BaMg12 (1 0 0) surface (I4/mmm), outermost layer half a plane of Mg, subsurface Mg and 4 Mg and, on the other side, outermost layer half a plane of Mg, subsurface BaMg4
functional: DFT-r2SCAN
mean surface excess energy per unit area: 0.77 J m-2
mean direction-averaged surface stress (tensile positive): 0.3 N/m

Co5Ga3 (1 1 0) surface (Cmmm), outermost layer CoGa, subsurface CoGa and 2 Co and, on the other side, outermost layer CoGa, subsurface 2 Co
functional: DFT-r2SCAN
mean surface excess energy per unit area: 1.91 J m-2
mean direction-averaged surface stress (tensile positive): 2.1 N/m

DyNi2Ge2 (0 0 1) surface (I4/mmm), outermost layer Dy, subsurface Ge and, on the other side, outermost layer Ge, subsurface 2 Ni
functional: DFT-r2SCAN
mean surface excess energy per unit area: 1.52 J m-2
mean direction-averaged surface stress (tensile positive): 0.2 N/m

ErPdZn (10-10) surface (P-62m), outermost layer half a plane of Zn, subsurface Pd and, on the other side, outermost layer half a plane of Zn, subsurface ErPdZn
functional: DFT-r2SCAN
mean surface excess energy per unit area: 1.35 J m-2
mean direction-averaged surface stress (tensile positive): 0.4 N/m

Nb2GaC (0001) surface (R3m), outermost layer Ga, subsurface Nb and C and, on the other side, outermost layer Nb, subsurface C
functional: DFT-r2SCAN
mean surface excess energy per unit area: 2.48 J m-2
mean direction-averaged surface stress (tensile positive): 0.9 N/m

rhabdophane-type LaPO4 (21-30) surface, outermost layer O (out of LaPO6), subsurface O, LaP (out of La2P2O2), O, 3 O (out of LaPO6), O, O, La2P2O (out of La2P2O2) and O and, on the other side, outermost layer O (out of La2P2O2), subsurface LaPO3 (out of LaPO6), O, LaPO2 (out of La2P2O2), O, LaPO5 (out of LaPO6) and O
functional: DFT-r2SCAN
mean surface excess energy per unit area: 0.65 J m-2
filled surface-state level above Ev: 0.44 eV
depth of empty surface states below the conduction band minimum: 0.34 eV
mean direction-averaged surface stress (tensile positive): 1.2 N/m

Ag3BiTe4 (0 0 1) surface (C2/m), outermost layer Te, subsurface AgBi and, on the other side, outermost layer Ag2Te2, subsurface Te
functional: r2SCAN+rVV10
mean surface excess energy per unit area: 0.54 J m-2
mean direction-averaged surface stress (tensile positive): 0.1 N/m

W6Fe7 (R-3m), (10-11) surface, ending in W over 2 Fe and, on the other side, ending in W over Fe
functional: DFT-r2SCAN
mean surface excess energy per unit area: 3.15 J m-2
mean direction-averaged surface stress (tensile positive): 2.0 N/m

Ce2WC2 (1 0 1) surface (P4_2/mnm), outermost layer half a plane of Ce, subsurface C and, on the other side, outermost layer half a plane of Ce, subsurface W
functional: DFT-r2SCAN
mean surface excess energy per unit area: 1.73 J m-2
mean direction-averaged surface stress (tensile positive): 1.0 N/m

CaAgO2 (0 1 0) surface (Cmme), outermost layer AgO, subsurface CaO and, on the other side, outermost layer CaO, subsurface AgO
functional: DFT-r2SCAN
mean surface excess energy per unit area: 0.95 J m-2
mean direction-averaged surface stress (tensile positive): 2.8 N/m

LaPd2Si2 (I4/mmm), (101) surface, ending in Pd over Si and, on the other side, ending in La over Pd
functional: DFT-r2SCAN
mean surface excess energy per unit area: 1.47 J m-2
mean direction-averaged surface stress (tensile positive): 1.1 N/m

thiospinel NiCo2S4 (1 1 0) surface, outermost layer NiCoS2, subsurface S and, on the other side, outermost layer S, subsurface Co
functional: DFT-r2SCAN
mean surface excess energy per unit area: 1.18 J m-2
mean direction-averaged surface stress (tensile positive): 0.5 N/m

Ga4SnSb2Se (1 0 1) surface (I-42m), outermost layer Ga, subsurface Se and, on the other side, outermost layer Sb, subsurface Ga and Sn
functional: r2SCAN+rVV10
mean surface excess energy per unit area: 0.72 J m-2
mean direction-averaged surface stress (tensile positive): 1.2 N/m

La5Sb3Br (0001) surface (P6_3/mcm), outermost layer 2 La (out of La2Br), subsurface La3Sb3 and, on the other side, outermost layer Br (out of La2Br), subsurface La3Sb3
functional: r2SCAN+rVV10
mean surface excess energy per unit area: 0.94 J m-2
mean direction-averaged surface stress (tensile positive): 0.8 N/m

antiperovskite Sr3SnO (1 0 0) surface, outermost layer SrSn, subsurface Sr2O and, on the other side, outermost layer Sr2O, subsurface SrSn
functional: r2SCAN+rVV10
mean surface excess energy per unit area: 0.98 J m-2
mean direction-averaged surface stress (tensile positive): 0.9 N/m

VWMo2 (1 0 0) surface (Fm-3m), outermost layer 2 Mo, subsurface VW and, on the other side, outermost layer VW, subsurface 2 Mo
functional: DFT-r2SCAN
mean surface excess energy per unit area: 3.92 J m-2
mean direction-averaged surface stress (tensile positive): 2.6 N/m